Calculated properties

We ran r2SCAN meta-GGA on an O atom (bonded to 3 Ga; 2.84 Å from the defect) at an O vacancy holding one H (charge -1; as H on metal; the missing O was bonded to 2 Ga and 1 Zn; nearest metals Ga at 1.9 Å, Zn at 2.5 Å, Ga at 2.9 Å, Ga at 3.1 Å and In at 3.6 Å) in amorphous InGaZnO4 (remark: not checked against measurements; a learned potential made the glass; metals trap two of the electrons, and in HSE06 such forms are almost never as stable as charge +1; includes a lasting rearrangement of the glass; without the cell's charged background, about 0.2 eV higher per unit of positive charge; with the core hole its sign may differ) and found that its O 1s binding energy shift without final-state effects, relative to the O average in the defect-free film is 0.11 eV and its defect-induced initial-state shift in the O 1s binding energy of the same atom is -0.02 eV.
We ran rev-vdW-DF2 on the band of the Ge-H stretch of GeH bonded to three Si (one mode per cell) at the reacting site after the step AsH3(g) → AsH2* + H* (at the two atoms of one dimer (bare Si and bare Ge)) on Si(001)-2×1 surface without adsorbates (2.4 nm² per periodic cell) (remark: the product may have lower forms) and found that its mean bond distance of the stretching bonds is 1.553 Å.
When the reaction O-H* + HfCp(NMe2)3 → O-Hf(NMe2)3* + CpH (first ligand exchange) on α-cristobalite SiO2(101) with 4.9 single Si-OH groups per nm² (in-plane supercell area 1.63 nm²) is calculated with HSE06-D3(BJ)//r²SCAN+rVV10 (remark: r2SCAN+rVV10 missed its lab check on barriers; a higher saddle may lie on the way; includes a rearrangement after desorption), the max(Ej − Ei) over all states i and later states j of the reaction path, including the desorbed state is 0.95 eV.
When a substrate-free ultrathin HfO2 film (polar orthorhombic Pmn21 parent phase, (110) orientation, 4 cation layers) (orientation given in the axes of a 3.4 × 5.1 × 3.8 Å cell, both faces clean) is calculated with r²SCAN+rVV10 (remark: not checked against measurements), the mean cation Bader charge QB in cation layer 1 from the surface, averaged over the upper and lower faces is 2.64 e and the mean cation Bader charge QB in cation layer 2 from the surface, averaged over the upper and lower faces is 2.66 e.
We ran optB88-vdW//r²SCAN+rVV10 on TiCl4 adsorbed on bare Ru(0001) (1.01 nm² cell) (remark: not checked against measurements) and found that its molecular E_ads, negative for exothermic adsorption is -2.89 eV.
We ran rev-vdW-DF2 on the reaction MoOF4(g) + 5/2 SiH(CH3)3(g) → Mo(s) + 2 SiF(CH3)3(g) + 1/2 SiF4(g) + CO(g) + 5/2 H2(g) + 1/2 CH4(g) (remark: this method missed its lab check, putting depositions too far uphill) and found that its E_elec(products) − E_elec(reactants) is -1.69 eV, its reaction free energy at 200 °C with each gas at 1 bar is -3.69 eV, its reaction free energy at 300 °C with each gas at 1 bar is -4.04 eV and its reaction free energy at 400 °C with each gas at 1 bar is -4.39 eV.